Calculated properties

According to DFT-PBEsol, tetragonal La2Si2O7 (#96) (remark: doubtful: two programs disagree under PBEsol) has a calculated band-gap energy of 4.50 eV. At the optB88-vdW level, a thin film exposing the (110) face of Sc-Au-Ag compound ScAuAg (about 7 Å thick, with Pd for the outermost Ag) shows a DOS near EF (about ±0.2 eV) of 0.662 states/eV per atom. At the DFT (LDA) level, a gold substitutional on copper in cubic Hf-Cu-Al compound HfCu4Al (#216) (1 in 16) shows a DOS near EF (about ±0.4 eV) of 0.459 states/eV per atom. According to DFT-PBEsol, a lead substitutional on tin in trigonal Sr-Sn compound SrSn2 (#164) (1 in 18) has a DOS near EF (about ±0.4 eV) of 0.144 states/eV per atom.